{"compound": "cubic yttrium oxide", "space_group": "Ia-3, #206", "system": "Cu(i) defect, with the pure elements as reservoirs", "method": "DFT-HSE06", "remark": "a lower state may be missing; the guest may have taken a host atom's site; not checked against measurements", "formation energy with Fermi level at valence band top (charge -1) [eV]": 8.48}
{"compound": "ceria (CeO2)", "space_group": "Fm-3m, #225", "system": "Si(O) defect, in the growth that favours it most, with chemical potentials relative to the elements of -2.89 eV for Si and -3.28 eV for O", "method": "r2SCAN with HSE06 band edges", "remark": "an unsure finite-size correction; not checked against measurements", "formation energy with Fermi level at valence band top (charge +6) [eV]": -12.93, "formation energy with Fermi level in mid gap [eV]": -2.04}
{"compound": "2H-MoSe2", "space_group": "P63/mmc", "system": "Ta on Mo's site, in the growth that favours it most, with chemical potentials relative to the elements of -2.42 eV for Ta and -1.85 eV for Mo", "method": "r2SCAN+rVV10 with HSE06 band edges + a hydrogenic model with r2SCAN's band mass", "remark": "not checked against measurements", "formation energy with Fermi level at valence band top (charge 0) [eV]": 0.29}
{"compound": "gallium phosphide (GaP)", "system": "Sn(Ga) defect, in the growth that favours it most, with chemical potentials relative to the elements of 0 eV for Sn and -0.94 eV for Ga", "method": "r2SCAN with HSE06 band edges", "remark": "not checked against measurements", "formation energy with Fermi level at valence band top (charge +1) [eV]": -0.65, "formation energy with Fermi level at valence band top (charge -1) [eV]": 3.71, "formation energy with Fermi level in mid gap [eV]": 0.48}
{"compound": "sinoite (disilicon dinitride oxide)", "system": "Ta(i) defect, in the growth that favours it most, with chemical potentials relative to the elements of -0.77 eV for Ta", "method": "r2SCAN with HSE06 band edges", "remark": "a lower state may be missing; not checked against measurements", "formation energy with Fermi level at valence band top (charge +1) [eV]": 4.01, "formation energy with Fermi level at valence band top (charge 0) [eV]": 7.49, "formation energy with Fermi level at valence band top (charge -1) [eV]": 11.99, "formation energy with Fermi level at valence band top (charge -2) [eV]": 17.57}
{"compound": "monoclinic zirconia", "space_group": "P2_1/c, #14", "system": "Co(i) defect, in the growth that favours it most, with chemical potentials relative to the elements of 0 eV for Co", "method": "r2SCAN with HSE06 band edges", "remark": "a lower state may be missing; not checked against measurements", "formation energy with Fermi level at valence band top (charge +3) [eV]": -5.16, "formation energy with Fermi level at valence band top (charge +2) [eV]": -3.80, "formation energy with Fermi level at valence band top (charge +1) [eV]": -0.73, "formation energy with Fermi level at valence band top (charge 0) [eV]": 3.26, "formation energy with Fermi level at valence band top (charge -1) [eV]": 7.68, "formation energy with Fermi level in mid gap [eV]": 1.41}
{"compound": "trigonal tellurium", "space_group": "P3_121, #152", "system": "Sb(Te) defect, in the growth that favours it most, with chemical potentials relative to the elements of -0.33 eV for Sb and 0 eV for Te", "method": "r2SCAN+rVV10 with HSE06 band edges", "remark": "an unsure finite-size correction; not checked against measurements", "formation energy with Fermi level at valence band top (charge -1) [eV]": 0.78, "formation energy with Fermi level in mid gap [eV]": 0.47}
{"compound": "monoclinic hafnium oxide", "system": "Mn(Hf) defect, in the growth that favours it most, with chemical potentials relative to the elements of -2.88 eV for Mn and -8.09 eV for Hf", "method": "r2SCAN with HSE06 band edges", "remark": "not checked against measurements", "formation energy with Fermi level at valence band top (charge +1) [eV]": 0.79, "formation energy with Fermi level at valence band top (charge 0) [eV]": 1.38, "formation energy with Fermi level at valence band top (charge -1) [eV]": 3.70, "formation energy with Fermi level at valence band top (charge -2) [eV]": 6.71, "formation energy with Fermi level in mid gap [eV]": 0.86}
{"compound": "2H-molybdenum disulfide", "space_group": "P6_3/mmc, #194", "system": "Pd(Mo) defect, in the growth that favours it most, with chemical potentials relative to the elements of -0.85 eV for Pd and -2.79 eV for Mo", "method": "r2SCAN+rVV10 with HSE06 band edges", "remark": "a lower state may be missing; not checked against measurements", "formation energy with Fermi level at valence band top (charge -1) [eV]": 3.92, "formation energy with Fermi level at valence band top (charge -2) [eV]": 5.25, "formation energy with Fermi level in mid gap [eV]": 3.18}
{"compound": "magnesium oxide (MgO)", "system": "Cr(Mg) defect, in the growth that favours it most, with chemical potentials relative to the elements of 0 eV for Cr and -1.74 eV for Mg", "method": "r2SCAN with HSE06 band edges", "remark": "not checked against measurements", "formation energy with Fermi level at valence band top (charge +2) [eV]": -4.56, "formation energy with Fermi level at valence band top (charge +1) [eV]": -3.58, "formation energy with Fermi level at valence band top (charge 0) [eV]": 1.26, "formation energy with Fermi level at valence band top (charge -1) [eV]": 7.84, "formation energy with Fermi level in mid gap [eV]": -0.31}
{"compound": "anatase (titanium dioxide)", "system": "W(i) defect, in the growth that favours it most, with chemical potentials relative to the elements of 0 eV for W", "method": "r2SCAN with HSE06 band edges", "remark": "a lower state may be missing; an unsure finite-size correction; not checked against measurements", "formation energy with Fermi level at valence band top (charge +6) [eV]": -15.60, "formation energy with Fermi level at valence band top (charge +5) [eV]": -13.11, "formation energy with Fermi level in mid gap [eV]": -4.71}
{"compound": "zinc telluride (ZnTe)", "system": "As(Te) defect, in the growth that favours it most, with chemical potentials relative to the elements of -0.2 eV for As and -0.87 eV for Te", "method": "r2SCAN+rVV10 with HSE06 band edges + a hydrogenic model with r2SCAN's band mass", "remark": "not checked against measurements", "formation energy with Fermi level at valence band top (charge 0) [eV]": 0.96}